orthorhombic Y2Mo3O12 [Pba2], tin replacing molybdenum
functional: the study of a defect (r2SCAN, against HSE06's band edges)
defect formation energy for a midgap Fermi level, minimized over the allowed atomic chemical potentials: 4.34 eV

monoclinic Li2Sn2Se3 [C2/m], hydrogen in an interstitial position
functional: the study of a defect (r2SCAN, against HSE06's band edges)
defect formation energy for a midgap Fermi level, minimized over the allowed atomic chemical potentials: 1.59 eV

monoclinic Ag2CdSnSe3S [Cm], sulfur self-interstitial
functional: the study of a defect (r2SCAN+rVV10, against HSE06's band edges)
defect formation energy for a midgap Fermi level, minimized over the allowed atomic chemical potentials: 1.35 eV
formation energy of the interstitial with the Fermi level at midgap, referenced to the pure element: 1.18 eV

rhombohedral Y3BiO6 [R-3], vanadium replacing yttrium
functional: the study of a defect (r2SCAN, against HSE06's band edges)
defect formation energy for a midgap Fermi level, minimized over the allowed atomic chemical potentials: 2.46 eV